Calculated properties

Q: What does PET-OMat-S (machine-learned potential) give for ReSb$_{4}$ (P$\bar{1}$, No. 2) (+0.5% biaxial strain in the (100) plane)?
A: The volume is 27.3 Å³ per atom.

Task: estimate the PBE result for CRe$_{2}$SiY (Cmcm, No. 63).
Answer: volume 15.8 Å³ per atom